First-principles data

Calculations on ZrSe3 (P21/m) (+2% uniaxial strain along [010], other dimensions held) with r2SCAN+rVV10 yield a computed direct band gap of 1.081 eV.
With HSE06@PBE, we obtain for monoclinic Ga2S3 (Cc) a computed direct band gap of 2.744 eV. Experiment gives Ga2S3 (Cc) a band gap of 3.4 eV.